Simulation summary

At the BEEF-vdW + harmonic transition-state theory on rescaled rev-vdW-DF2 geometries and vibrations level, inward diffusion of F at the Ru(0001) surface (1.7 F atoms/nm², from its most stable site on the surface to that 2.15 to 4.3 Å deep) (remark: not checked against measurements) shows a decadic logarithm of the 200 °C rate coefficient in s⁻¹ of -69.6, a decadic logarithm of the 300 °C rate coefficient in s⁻¹ of -55.4 and a decadic logarithm of the 400 °C rate coefficient in s⁻¹ of -45.5.
At the r2SCAN level, an O atom (bonded to 1 Ga and 3 Zn; 3.77 Å from the defect) at interstitial H (charge -1; as H on metal; nearest metals In at 1.8 Å, Zn at 2.0 Å, In at 2.2 Å, In at 2.7 Å and Zn at 2.8 Å) in InGaZnO4 in the amorphous state (remark: not checked against measurements; a learned potential made the glass; usually not the lowest form at this charge; without the cell's charged background, about 0.2 eV higher per unit of positive charge; with the core hole its sign may differ) shows an initial-state O 1s core-level shift (CLS) from the mean O binding energy in the defect-free film of -0.38 eV and an initial-state O 1s core-level binding energy shift relative to the same atom in the defect-free structure of -0.46 eV.
According to r²SCAN+rVV10, the reaction O-H* + Mo(C6H6)2 → O-Mo(C6H6)(C6H6·H)* on amorphous WO3 slab with a surface OH density of 4.1 per nm², modeling the native oxide on tungsten (1.46 nm² of surface per supercell) (remark: not checked against measurements; a structure isn't fully relaxed; one patch of a glass that a learned potential made) has an E(adsorbed products) − E(separated reactants) of -1.10 eV.
At the HSE06 level, Cu_Ga in 3C-gallium phosphide (lowest-energy structure taken separately for each charge) (remark: not checked against measurements) shows an ε(-1/-2) − E_VBM at ΔV/V = -1.5% (hydrostatic) of 0.808 eV, an ε(-1/-2) − E_VBM at ΔV/V = +1.5% (hydrostatic) of 0.804 eV, an ε(-1/-2) − E_VBM at -2% (001) biaxial strain, lowest-energy orientation of 0.798 eV, an ε(-1/-2) − E_VBM at +2% (001) biaxial strain, lowest-energy orientation of 0.784 eV, an ε(-1/-2) − E_VBM for the lowest-energy orientation under [110] uniaxial stress at -1% strain of 0.789 eV and an ε(-1/-2) − E_VBM for the lowest-energy orientation under [110] uniaxial stress at +1% strain of 0.802 eV.
At the HSE06 level, Mg_W in 2H-tungsten diselenide [P63/mmc, hexagonal] (each chemical potential set to the energy per atom of the pure element) (remark: a hybrid suits this metal reservoir poorly; not checked against measurements) shows a formation energy with the Fermi level at midgap of 2.33 eV, a preferred defect charge q with the electron chemical potential at mid-gap of -1 e, a defect formation energy of the 0 charge state for EF at the valence band edge of 2.78 eV, a defect formation energy of the -1 charge state for EF at the valence band edge of 3.09 eV and a defect formation energy of the -2 charge state for EF at the valence band edge of 4.21 eV.
At the r²SCAN+rVV10 level, the reaction H* + H* → H2(g) (recombinative desorption) at two neighbouring top atoms (Ga-H and Ga-H) on H-covered GaN(0001), with one Si atom in the nearest like top site that isn't bonded to the site (H on three top atoms in four, 1.05 nm² cell) shows a ZPE contribution to the activation energy of -0.04 eV.
According to HSE06 ΔSCF on r²SCAN+rVV10 geometries, a C atom (in a molecule with no bond to the surface; bonded to H and 2 N; C-N 1.32 to 1.34 Å) of intact adsorbed 1,2,4-triazole on a-SiO2 with CH3 bonded to surface Si at 4.1 groups/nm² (surface concentration Γ = 0.69 nm⁻²) (remark: not checked against measurements; one small patch, and a learned potential made the glass) has a core-level C 1s binding-energy shift (relative to C bonded to H and 2 N in gaseous triazole, 1.32 and 1.34 Å from its heavy neighbours) of -1.75 eV.
According to RPBE on rescaled rev-vdW-DF2 geometries, substitutional Pt at the Ni site 1.4 Å below the Al-terminated NiAl(100) surface (remark: the same calculation in rev-vdW-DF2 missed its lab check on pure metals; the clean slab may be magnetic) has a Pt_Ni defect formation energy (μ_Pt from solid Pt, μ_Ni from ferromagnetic bulk Ni) of -0.68 eV.
According to r²SCAN+rVV10//rev-vdW-DF2, the reaction Ti(N(CH3)2)2Cl2* + AlCl3* → Ti(N(CH3)2)2Cl* + AlCl4* on Al-terminated Al3Ti(110) (remark: the same calculation in rev-vdW-DF2 missed its lab check; further bonds break past the saddle) has an ETS − EIS, with the reactants adsorbed separately as the initial state of 0.74 eV.
At the r2SCAN level, a Zn atom (bonded to 4 O at 1.94 to 2.03 Å) in amorphous oxide with a metal composition of In:Ga:Zn = 5:1:6 (defect-free quenched configuration #1) (remark: such values missed their lab check; a learned potential made the glass) shows a C_Q (e²qQ/h) of ⁶⁷Zn of -13.4 MHz and a quadrupolar asymmetry parameter ηQ of 0.36.
At the r²SCAN+rVV10 level, lone Cs atom on substrate-free pristine single-layer graphene (remark: this method missed its lab check) shows an E_sheet + E_free atom − E_sheet+atom at the most stable site of 1.75 eV, a saddle-point energy for permeation relative to the free atom of 17.55 eV, a most favourable site energy per Cs atom relative to bulk Cs of -0.97 eV and an energy change on moving one Cs atom from the bulk to the transition state for crossing the sheet of 18.33 eV.
At the scalar-relativistic r²SCAN level, an isolated Mg⁰–Ba⁰ atom pair (lowest electronic state identified) shows a highest occupied molecular orbital energy at a separation of 0.5 Å of -2.60 eV, a highest occupied molecular orbital energy at a separation of 0.6 Å of -3.31 eV, a highest occupied molecular orbital energy at a separation of 0.7 Å of -3.44 eV, a highest occupied molecular orbital energy at a separation of 0.8 Å of -3.14 eV, a highest occupied molecular orbital energy at a separation of 0.9 Å of -3.12 eV and a highest occupied molecular orbital energy at a separation of 1 Å of -3.06 eV.